## Si₂GeP₄ in #11, +3% uniaxial strain along [001]
r2SCAN results
cell length a: 9.704 Å
b-axis length: 3.674 Å
c: 10.12 Å
crystal density: 2.688 g cm⁻³
average nearest-neighbor distance: 2.255 Å
distance from germanium to the closest atom in its first coordination shell: 2.325 Å